Calculated properties

* hexagonal La2O3, V_O-H_i associate, charge -2, spin 3/2, on the O site with 4 La at a mean 2.39 Å, about C3v symmetry, nucleus: La with 1 H at 2.33 Å and 6 O at 2.37 to 2.90 Å, 3.78 Å from the atom with the most spin, mean of 3 alike: DD-PBE0 on HSE06 geometries (remark: hardly checked against measurements for such a metal; the ground state is unsure; the orbital term is left out, and may be large; the isotropic part lacks core polarization) isotropic part of the ¹³⁹La hyperfine tensor 69.6 MHz, lanthanum-139 axial hyperfine parameter b (with A∥ = a + 2b) 5.87 MHz
* D022 VAl3 [I4/mmm, no. 139], Al3Ti-type (D0_22) monocrystal with (110) top facet, current flow in the plane of that facet and normal to [1-11], zero surface specularity: r2SCAN + a Boltzmann size-effect model (remark: not checked against measurements; its bulk resistivity comes from a calculation that missed its lab check) thin-film resistivity at 295 K and 5 nm thickness 128 micro-ohm cm, thin-film resistivity at 295 K and 10 nm thickness 87.6 micro-ohm cm, thin-film resistivity at 295 K and 20 nm thickness 63.6 micro-ohm cm
* H-terminated Ge(110), reaction SnH4(g) + H* → SnH3* + H2(g) (exchange with a surface group; the two bonds swap partners) at a surface Ge atom, surface cell area 1.36 nm²: r2SCAN+rVV10 (remark: not checked against measurements) binding energy before reaction (negative if bound) -0.18 eV, energy of the separated products relative to the separated reactants, at the best site found -0.61 eV
* Al_W defect in a free-standing 2H-WS2 monolayer: HSE06 (remark: a charge is only barely stable) upper limit of the stable charge-state range 1 e, lower end of the range of stable charges -2 e